Calculated properties

Formula	System	Method	Remark	Binding energy (positive if bound) relative to 2 separate atoms of interstitial H 4.1 Å into the amorphous SiO2 (Fermi level at the VBM of 4H-SiC) [eV]
O vacancy with added 2 H near the interface of SiO2 on the polar faces of 4H-SiC	0.9 Å into a-SiO₂ from interface 1, SiO₂/4H-SiC(0001) (Si face)	HSE06	one site in one model; the passivant doesn't stay bonded at the defect; not checked against measurements	0.52